1. melt-quenched amorphous InGaZnO4 (quench rate 3 K/ps), Ga atom (bonded to 4 O; 3.47 Å from the defect) at an O vacancy holding one H (charge -1; as H on metal; the missing O was bonded to 2 In and 1 Ga; nearest metals Ga at 1.5 Å, In at 1.8 Å, In at 2.3 Å, Zn at 3.1 Å and Zn at 3.2 Å): r²SCAN (remark: not checked against measurements; a learned potential made the glass; it may ionize in a larger cell; metals trap two of the electrons, and in HSE06 such forms are almost never as stable as charge +1; without the cell's charged background, about 0.2 eV higher per unit of positive charge; with the core hole its sign may differ) initial-state Ga 1s core-level binding energy shift relative to the Ga average in the defect-free film -0.52 eV, initial-state Ga 1s core-level shift (CLS) from the same atom's binding energy in the pristine structure -0.01 eV